{"compound": "β-Si3N4(0001) with 6.0 NH2 and 6.0 NH per nm²", "system": "reaction N-H* + Hf(NEt2)4 → N-Hf(NEt2)3* + HNEt2 (first ligand exchange), 1.50 nm² cell", "method": "r²SCAN+rVV10", "remark": "not checked against measurements", "adsorption energy before reaction (negative if bound) [eV]": -0.99, "reaction energy (from the separated reactants to the separated products) [eV]": -0.57, "reaction energy (from the separated reactants to the separated products, at the best site found) [eV]": -0.68, "reaction energy (from the separated reactants to the adsorbed products, before desorption) [eV]": -0.01}
{"compound": "a-InGaZnO (In:Ga:Zn = 1:3:6)", "system": "O atom (neighbours Ga at 1.88 Å (which has 4 O), Zn at 2.02 Å (4 O), Zn at 2.03 Å (5 O), Zn at 2.05 Å (4 O)), non-defective cell, melt-quench realization 2, spectrum broadened by 1 eV, photon energies calibrated using the experimental ZnO peak", "method": "r²SCAN with a full core hole", "remark": "such values missed their lab check; a learned potential made the glass", "onset of the O K-edge absorption (where the cross-section reaches 0.25 Mb) [eV]": 532.68, "centroid of the O K-edge absorption (over 528 to 548 eV) [eV]": 538.83, "peak energy of the O K-edge absorption (1st of 3 peaks) [eV]": 534.6, "peak energy of the O K-edge absorption (2nd of 3 peaks) [eV]": 536.2, "peak energy of the O K-edge absorption (3rd of 3 peaks) [eV]": 546.0}
{"compound": "bare hexagonal La₂O₃(0001) surface", "system": "surface O atom (bonded to 6 La; 2.0 Å below the adsorbate-free surface's top heavy atom) beside the adsorbed product of the step MoO2Cl2 → MoO2Cl* + Cl*, 0.83 nm⁻² coverage", "method": "r²SCAN on r²SCAN+rVV10 geometries", "remark": "the product may have lower forms", "Bader charge of O (ground state) [e]": -1.43}
{"compound": "gas-phase reaction Bi(nPr)Cl2 → BiCl2 + nPr", "method": "a collision-limit estimate on r²SCAN-D4//PBE0-D3(BJ)", "remark": "not checked against measurements", "log10 of an upper bound on the high-pressure rate constant in s⁻¹ (200 °C)": -0.5, "log10 of an upper bound on the high-pressure rate constant in s⁻¹ (300 °C)": 3.0, "log10 of an upper bound on the high-pressure rate constant in s⁻¹ (400 °C)": 5.5}
{"compound": "gaseous Al(C17H32N3)(Me)2 (C17H32N3 has SMILES CCN(CC)C(=NC1CCCCC1)[N-]C1CCCCC1)", "system": "from the crystal with space group C2/c, 2 formula units per primitive cell", "method": "rev-vdW-DF2", "dipole moment [D]": 4.93, "lowest harmonic wavenumber [cm-1]": 22, "mean Al-N bond length [Å]": 1.952, "mean Al-C bond length [Å]": 1.976}
{"compound": "isolated gold adatom on an unsupported 2H-MoTe₂ monolayer", "method": "r²SCAN+rVV10", "remark": "not checked against measurements", "binding energy of the free neutral atom to the sheet (positive if bound) [eV]": 1.39}
{"compound": "amorphous SiO₂ film surface with an areal OH density of 4.1/nm²", "system": "reaction O-H* + MoCl5 → O-MoCl4* + HCl at a full inhibitor layer of butyltrihydroxysilane (bound by Si(nBu)(OH)3 + H* → SiC4H11O2* + H2O; 2.8 per nm²), cell footprint 1.45 nm², gas pressure set to 10 Pa", "method": "transition-state theory on HSE06-D3(BJ)//r²SCAN+rVV10", "remark": "not checked against measurements; one patch of a glass that a learned potential made; the slab has a lower form; with estimated vibrations", "log10 of the net rate per site in s⁻¹, ignoring competing reactions (250 °C)": -6.4, "log10 of the net rate per site in s⁻¹, ignoring competing reactions (400 °C)": -5.1, "log10 of the net rate per site in s⁻¹, ignoring competing reactions (550 °C)": -4.2}
{"compound": "InGaZnO₄ in a low-density amorphous state at 4.75 g/cm³", "system": "Zn atom (neighbours O at 1.93, 1.94 and 2.02 Å; H at 1.78 and 1.80 Å; nearest metal Zn at 2.83 Å; 1.78 Å from the defect) at an O vacancy holding two H (charge +1; as two H on metals; the missing O was bonded to 1 In and 3 Zn; nearest metals Zn at 1.8 Å, In at 2.0 Å, Zn at 2.1 Å, Zn at 3.0 Å and Zn at 3.1 Å)", "method": "DFT-r2SCAN", "remark": "a learned potential made the glass; the structure isn't a minimum in HSE06; this form is never the stable one in HSE06", "net s spin on the atom (in its PAW sphere) [electrons]": -0.012, "net p spin on the atom (in its PAW sphere) [electrons]": -0.003, "net d spin on the atom (in its PAW sphere) [electrons]": 0.076}
{"compound": "clean Ge(001)-(2×1) under +1.5% biaxial strain", "system": "reaction Si2H6(g) → SiH3* + SiH3* (dissociative adsorption; the two halves go to facing atoms of two dimer rows) at whichever two nearby dimer atoms give the lowest path (bare Ge and bare Ge), 2.64 nm² simulation cell", "method": "rev-vdW-DF2//r²SCAN+rVV10", "remark": "not checked against measurements", "adsorption energy before reaction (negative if bound) [eV]": -0.44, "reaction energy (from the separated reactants to the product, at the best site found) [eV]": -1.61}
{"compound": "trigonal Ni₂Al₃", "space_group": "No. 164", "system": "complex of one Ni atom on an Al site and one Al vacancy", "method": "RPBE", "remark": "not checked against measurements; its lowest form is Ni vacancy plus 2 × Ni on Al's site", "binding energy (positive if they attract) (Ni vacancy and 2 × Ni on Al's site) [eV]": 0.65}
{"compound": "near-interface regular Zn–O bond, a-HfO₂ on a-InGaZnO₄", "system": "0.4 Å into the amorphous HfO2 from interface 1, total charge 0, reaction: Zn-O + H2O → Zn-OH + H-O", "method": "r²SCAN+rVV10 + transition-state theory with a kT/h prefactor", "remark": "one path at one site in one model; not checked against measurements", "log10 of the zero-point-corrected forward rate per second (at 125 °C)": -2.4, "log10 of the zero-point-corrected forward rate per second (at 400 °C)": 4.1, "log10 of the zero-point-corrected reverse rate per second (at 125 °C)": -4.4, "log10 of the zero-point-corrected reverse rate per second (at 400 °C)": 2.9}
{"compound": "zinc blende gallium(III) arsenide", "system": "phosphorus replacing gallium (P_Ga), μ_tot(q = +1) = 1 μB, μ_tot(q = 0) = 0 μB, q = 0 in a metastable atomic configuration", "method": "HISS", "remark": "the same atoms are lower as another defect; such values missed their lab check", "vertical emission energy if radiative (electron capture at charge +1) [eV]": 0.34, "vertical photoionization energy (electron release from charge 0) [eV]": 0.64, "vertical emission energy if radiative (hole capture at charge 0) [eV]": 1.08, "vertical photoionization energy (hole release from charge +1) [eV]": 1.37}